According to r²SCAN+rVV10, Os2PoTe3 (R-3) has a modulus of rigidity (G) of 93 GPa and an elastic modulus (E) of 228 GPa.